DFT results

1. single Co adatom on Ta(110) with Mo in a quarter of its top layer: r2SCAN+rVV10 (remark: functionals disagree on its spin; the added element's arrangement is assumed) exchange-reaction energy with a surface atom 0.627 eV
2. HfO2 [Pca21], Si on Hf's site next to Ti on Hf's site, charge -3, spin 3/2, about C1 symmetry, nucleus: O with 3 Hf at 2.08 to 2.14 Å, 5.76 Å from the atom with the most spin: PBEsol on HSE06 geometries (remark: a state with opposed spins is lower; the ground state is unsure; the electron may be partly the host's own) ¹⁷O A<sub>iso</sub> -13.6 MHz, axial component of the ¹⁷O hyperfine tensor, (A∥ − A<sub>iso</sub>)/2 -1.33 MHz, oxygen-17 quadrupole coupling constant (QCC) -1.15 MHz, Voronoi spin population of the atom 0.048 electrons
3. hydroxylated α-Al<sub>2</sub>O<sub>3</sub>(0001) (15.3 bridging OH/nm²), adsorbed product of the step Cr(CO)6 → Cr(CO)5* + CO, adsorbate coverage of 0.73 per nm²: r2SCAN on r2SCAN+rVV10 geometries (remark: the product may have lower forms) adsorbate-induced VL shift vs. the surface before adsorption 1.10 eV
4. Li interstitial in a-W<sub>64</sub>B<sub>20</sub>N<sub>16</sub>, initially placed in the largest voids and relaxed, averaged over sites: RPBE on r2SCAN geometries (remark: not checked against measurements; a learned potential made the glass; the glass settled further at some sites) solution energy referenced to bulk Li -0.23 eV
5. O₂Si≡Si• centre near the SiO<sub>2</sub>/Si(001) interface, model 2, 0.9 Å into the amorphous SiO2 from interface 1, total charge 0, reaction: Si-F + H2O → Si-OH + HF: HISS (remark: one path at one site in one model; not checked against measurements) ΔE<sub>IS</sub> relative to a lone neutral passivated DB and H<sub>2</sub>O gas -0.11 eV, transition-state energy relative to the isolated neutral passivated site and gas-phase H<sub>2</sub>O 1.36 eV
6. Pt(111)/a-ZrO<sub>2</sub>/Pt(111), O atom (bonded to 3 Zr at 2.10 to 2.17 Å; 3.0 Å into the amorphous ZrO2 from the electrode's outer plane) in a stack: r2SCAN ΔSCF (remark: atoms' shifts narrowly missed their lab check; one small model of the interface; the oxide's binding energies are probably too high) O 1s XPS peak position in binding energy (E<sub>F</sub> = 0, calibrated to one measured peak) 529.39 eV
7. Ru2Al3 [I4/mmm], Cl on Al's site near Al on Ru's site: DFT (r2SCAN) Cl offset from the closest perfect-lattice Al site 0.22 angstrom
8. bond-breaking step Al(CH<sub>3</sub>)<sub>3</sub>Cl* → Al(CH<sub>3</sub>)<sub>2</sub>Cl* + CH<sub>3</sub>* on η2-CuAl(001) (b < c < a) terminated in Al/Cu: optB88-vdW//rev-vdW-DF2 (remark: the same calculation in rev-vdW-DF2 missed its lab check; further bonds break past the saddle) reaction barrier measured from the adsorbed reactant 0.14 eV
9. bixbyite-type Y<sub>2</sub>O<sub>3</sub>(111) with 9.3 HCl per nm² adsorbed on the clean surface, surface area of 1.94 nm² per cell: r2SCAN+rVV10 (remark: a rebuilt layer, which a real surface needn't reach; from a provisional projection) avg. ICOHP(Y–O) before modification (intact back bonds, lifted surface Y bound to 3 added Cl) -4.37 eV, ⟨ICOHP⟩ of intact Y–O back bonds after modification (lifted surface Y carrying 3 added Cl) -2.74 eV
10. Ca/Sn co-substituted wurtzite AlN with cation-site fractions of 4.17% Ca and 4.17% Sn, 0 GPa, Al<sub>44</sub>Ca<sub>2</sub>Sn<sub>2</sub>N<sub>48</sub> quasirandom supercell, single configuration: HSE06 on r2SCAN+rVV10 geometries (remark: this method missed its lab check) computed energy gap (counting any defect levels) 4.38 eV
11. Si<sub>0.5</sub>Ge<sub>0.5</sub>(100)-(2×1) with one Cl per dimer atom, etch step (*Si)SiCl3 + Cl(g) → *Si• + SiCl4(g) (Cl• breaking the last Si-Si back bond; once the site has reacted with 2 Cl2), initial bonded neighbors of one Si at the site: Cl 2.05 Å, Cl 2.06 Å, Cl 2.06 Å, Si 2.46 Å, 1.22 nm² slab cell: rev-vdW-DF2//r2SCAN+rVV10 (remark: r2SCAN+rVV10 missed its lab check on barriers; includes the strain of a crowded layer; one random arrangement of the alloy; semilocal DFT tends to lower or remove radicals' barriers) reaction barrier with respect to the adsorbed reactant 0.30 eV, reverse barrier height referenced to the adsorbed products 3.91 eV
12. a shorted capacitor of tetragonal (P4mm) PbTiO3 (001) between Pt(001) electrodes, 17 cation planes thick, ending in PbO, fcc Pt strained to fit the film, abrupt single-domain model, with Ba in place of all the outermost cations at its top interface, polarized away from the top interface, planes counted from the interface that the polarization points away from: r2SCAN+rVV10 (remark: not checked against measurements) LDOS at E<sub>F</sub> (cation plane 7) 3.8e-07 per eV per cation, LDOS at E<sub>F</sub> (cation plane 8) 4e-07 per eV per cation, LDOS at E<sub>F</sub> (cation plane 9) 4.2e-07 per eV per cation, LDOS at E<sub>F</sub> (cation plane 10) 1.4e-06 per eV per cation, LDOS at E<sub>F</sub> (cation plane 11) 4.5e-06 per eV per cation, LDOS at E<sub>F</sub> (cation plane 12) 2.3e-05 per eV per cation
13. reaction Ni(iPr-amd)2(g) + 4 SiH2Cl2(g) → NiSi2(s) + 2 SiCl2(g) + 6 C2H4(g) + 4 HCN(g) + 5 H2(g) + 4 HCl(g), iPr-amd: N,N'-diisopropylacetamidinate: optB88-vdW//rev-vdW-DF2 (remark: this method missed its lab check, putting depositions too far uphill) ΔE<sub>elec</sub> of reaction 16.57 eV, Gibbs reaction energy at 200 °C, all gases at 1 bar each 3.50 eV, Gibbs reaction energy at 300 °C, all gases at 1 bar each 1.14 eV, Gibbs reaction energy at 400 °C, all gases at 1 bar each -1.21 eV
14. bare RuAl(110), C atom (bonded to H and 2 C, and to Ru of the surface; one of 3 alike) of intact adsorbed Pt(MeCp)Me3, coverage 1.00 per nm²: r2SCAN ΔSCF on r2SCAN+rVV10 geometries (remark: not checked against measurements; partly dissociated, with a bond stretched by over 18%; at best metastable, as a reacted form is lower) core-level C 1s binding-energy shift (relative to C bonded to H, 2 C and Pt in gaseous Pt(MeCp)Me3, a mean over 3 such atoms, after adding the adsorbate-free surface's work function) -1.59 eV, initial-state part of the C 1s shift (relative to C bonded to H, 2 C and Pt in gaseous Pt(MeCp)Me3, a mean over 3 such atoms, after adding the adsorbate-free surface's work function) 0.76 eV, final-state (screening) part of the C 1s shift (relative to C bonded to H, 2 C and Pt in gaseous Pt(MeCp)Me3, a mean over 3 such atoms, after adding the adsorbate-free surface's work function) -2.35 eV
15. Li/Al co-substituted wurtzite ZnO with cation-site fractions of 25% Li and 25% Al, σ = 0, Zn<sub>24</sub>Li<sub>12</sub>Al<sub>12</sub>O<sub>48</sub> SQS (one configuration), homogeneous P reversal, wurtzite → h-BN-like → inverted wurtzite: DFT (r2SCAN) (remark: the same calculation in r2SCAN+rVV10 missed its lab check; real films switch at far lower fields) ideal coercive field from the steepest point of the switching energy profile, forward 17.1 MV/cm, intrinsic E<sub>c</sub> from the steepest slope of the path (backward) 18.3 MV/cm
16. dissociation of adsorbed CH<sub>3</sub>OH into adsorbed CH<sub>3</sub>O and H on Si/Ti-terminated C54 TiSi<sub>2</sub>(131) (a < b < c setting): rev-vdW-DF2 TS O···H distance (bond cleavage) 1.32 angstrom, abs(ν<sub>imag</sub>) at the TS, rigid slab 1245 cm⁻¹, Q<sub>ads</sub>^TS (Bader, net) -0.42 e, zero-point energy correction to the forward activation energy -0.20 eV
17. amorphous HfO2 on monolayer WSe2, O atom (bonded to 2 Hf at 1.96 to 2.00 Å with an angle of 107°; 3.9 Å from the defect's centre; 0.8 Å into the amorphous HfO2 from the interface) at a Se vacancy with added 2 H (charge 0; 2.0 Å into the monolayer WSe2 from the interface) in a stack: HSE06 on HSE06+D3(BJ) geometries (remark: one small model of the interface) oxygen partial atomic charge (IAO scheme, ground state) -0.77 e
18. reactant complex of the gas-phase abstraction Ti(N(CH3)2)2Cl2 + O → Ti(CH3NCH2)(N(CH3)2)Cl2 + OH, triplet spin state: ωB97X-D3(BJ) d(C–H) for the bond broken by the reaction 1.10 angstrom, MBO of the C–H bond that breaks in the reaction 0.94, r(O–H) for the bond made in the reaction 2.67 angstrom, Mayer bond order of the O–H bond formed in the reaction 0.00
19. Ga vacancy near the pseudomorphic Al<sub>0.25</sub>Ga<sub>0.75</sub>N/GaN(0001) interface, d = 4.2 Å from interface 2 into GaN, (000-1) N-face of GaN abutting Al<sub>0.25</sub>Ga<sub>0.75</sub>N, NN: 4 N: hybrid DFT (HSE06) (remark: one site in one model; the defect moves or rebonds away from this site; includes a wider rearrangement of the stack; a broken-symmetry spin state; this method missed its lab check) Hubbard U of the defect level, U_eff, with q = +2 as the middle charge state 0.04 eV
20. amorphous In-Ga-Zn oxide (In:Ga:Zn = 1:1:4), O atom (neighbours Ga at 1.89 Å (which has 4 O), Zn at 1.95 Å (4 O), Zn at 2.12 Å (5 O), Zn at 2.17 Å (4 O)), defect-free, quenched sample 5, 1 eV broadening, energy scale calibrated to ZnO's measured peak: r2SCAN with a full core hole (remark: not checked against measurements; a learned potential made the glass) O K-edge XAS peak cross-section (1st of 2 peaks) 1.16 Mb, O K-edge XAS intensity at the top of peak 2 of 2 (as a cross section) 1.17 Mb
21. Si diffusion along the Σ17 (530)[001] symmetric tilt grain boundary in bcc W: DFT (r2SCAN) (remark: this method missed its lab check; may depend on the cell's width) change in diffusion activation energy from bulk to boundary (direction of lowest activation energy) -3.06 eV, Q<sub>gb</sub> − Q<sub>v</sub> + E<sub>seg</sub> (minimum over directions, E<sub>seg</sub> < 0 for segregation) -4.38 eV
22. gaseous Co(vtms)(NO), name: nitrosyl(vinyltrimethylsilane)cobalt: ωB97M-V//ωB97X-D3(BJ) (remark: not checked against measurements; spin-contaminated) adiabatic EA 0.83 eV
23. Mo5Si3 [I4/mcm], W5Si3-type structure, in tension along [001], other stresses relaxed: RPBE (remark: past the first instability in r2SCAN) true stress at 10% elongation 19.8 GPa, true stress at 12.5% elongation 21.7 GPa, true stress at 15% elongation 22.9 GPa, true stress at 17.5% elongation 23.9 GPa, true stress at 20% elongation 24.9 GPa, true stress at 22.5% elongation 25.5 GPa
24. GaN, Li–Ge complex (Li<sub>Ga</sub>–Ge<sub>Ga</sub>), M<sub>tot</sub> = 1 μ_B at q = 0, M<sub>tot</sub> = 0 μ_B at q = -1: r2SCAN + one-dimensional multiphonon theory with HSE06 coupling (remark: from an extrapolated curve; such values missed their lab check badly, and real capture can be far faster) σ<sub>p</sub>(T = 300 K) for direct multiphonon capture of a hole at a defect of charge -1 3.1e-14 cm²
25. polar orthorhombic (Pca21) Hf0.5Zr0.5O2 with Ca on 6.25% of the cation sites and compensating vacancies on 3.12% of the O sites, (111) film at +2% biaxial strain, one quasi-random Hf15Zr15Ca2O62 cell, uniform polarization reversal with oxygen crossing the cation planes, through Pbcm: DFT (PBEsol) (remark: the same calculation in r2SCAN+rVV10 missed its lab check; real films switch at far lower fields) ideal coercive field from the steepest point of the switching energy profile, forward 18.6 MV/cm, intrinsic E<sub>c</sub> from the steepest slope of the path (backward) 18.0 MV/cm
26. Si(100)-(2×1) with the dangling bond of each dimer atom saturated by H, gain peak (mostly the antisymmetric C-H stretch of CH3 bonded to C; the higher in wavenumber of 2 such) in the infrared difference spectrum (after less before, reacting groups only, field normal to the surface, 20 cm-1 line width) of the step Si-H* + Hf(MeCp)2Me(OMe) → Si-Hf(MeCp)2(OMe)* + CH4, in-plane cell area of 1.2 nm²: r2SCAN+rVV10 (remark: not checked against measurements; the product may have lower forms) integrated absorption intensity A gained per cell, as for one IR line of equal height 3.7 km/mol
27. vacant oxygen site near the boundary between (001)-oriented SnO and its amorphous Al<sub>2</sub>O<sub>3</sub> overlayer, 7.6 Å inside the SnO layer from interface no. 2, 4-fold Sn coordination: TASK (remark: one site in one model; one charge is only metastable; the same calculation in HSE06 missed its lab check) +1/0 trap level above the SnO valence band edge -0.16 eV
28. vacancy-compensated Y-doped ZnO in the layered hexagonal phase, kept flat, with 4.17% Y and 2.08% vacancies per cation site, 0 GPa, Zn<sub>45</sub>Y<sub>2</sub>O<sub>48</sub> quasirandom supercell, single configuration: r2SCAN+rVV10 (remark: not checked against measurements) a 3.432 angstrom, lattice constant c 4.423 angstrom
29. bare Mo(110), band of the rock of CH3 bonded to N (the 3rd highest in wavenumber of 4 such; one mode per cell) at the reacting site before the step NMe2* → NMe* + CH3* (earlier: NMe2 is adsorbed alone), 1.1 nm² cell: r2SCAN+rVV10 (remark: such values missed their lab check in r2SCAN+rVV10) band position (harmonic approximation) 1072 cm⁻¹, harmonic frequency with H replaced by D 826 cm⁻¹
30. amorphous In-Ga-Zn-O (In:Ga:Zn = 10:1:1), O atom (bonded to 2 In and 1 Ga at 1.84 to 2.15 Å), quenched structure 7, no defects: HSE06 on r2SCAN geometries (remark: such values missed their lab check; a learned potential made the glass) nuclear quadrupole coupling constant C_Q of ¹⁷O 5.27 MHz
31. gas-phase reaction Ta(NH<sub>2</sub>)<sub>3</sub>Br<sub>2</sub> + NH<sub>3</sub> → Ta(NH<sub>2</sub>)<sub>4</sub>Br + HBr: ωB97X-D3(BJ) length of the reacting Ta–Br bond in the first reactant 2.51 angstrom, MBO of the reacting Ta–Br bond in reactant 1 0.95, first reactant's Hirshfeld charge on tantalum 0.68 e, reacting H-N bond distance in reactant 2 1.01 angstrom, MBO of the reacting H–N bond in reactant 2 1.00
32. amorphous Ga<sub>2</sub>O<sub>3</sub>, O atom (neighbours Ga at 1.85 Å (which has 4 O), Ga at 1.91 Å (5 O), Ga at 1.96 Å (5 O); 2.31 Å from the defect) at an O vacancy (charge +2; the missing O was bonded to 4 Ga; nearest metals Ga at 2.1 Å, Ga at 2.2 Å, Ga at 2.3 Å, Ga at 2.5 Å and Ga at 3.4 Å): HSE06 ΔSCF on r2SCAN geometries (remark: not checked against measurements; a learned potential made the glass; without the cell's charged background, about 0.2 eV higher per unit of positive charge) ΔE<sub>B</sub>(O 1s) with respect to the pristine-film O average 0.71 eV